Within ωB97X-D3(BJ), the gas-phase silylation Ir(hfac)(CO)2 + Si2H6 → Ir(SiH3)(CO)2 + SiH3OC(CF3)(CHC(CF3)(O)) (hfac: hexafluoroacetylacetonate) is found to have a Ir-O distance (reacting bond in the first reactant) of 2.05 Å, a Ir-O Mayer bond order (reacting bond in the first reactant) of 0.88, a Hirshfeld charge on the Ir in the first reactant of 0.10 e, a Si-Si distance (reacting bond in the second reactant) of 2.33 Å, a Si-Si Mayer bond order (reacting bond in the second reactant) of 0.95 and a Hirshfeld charge on the Si at the reaction site in the second reactant of 0.2 e.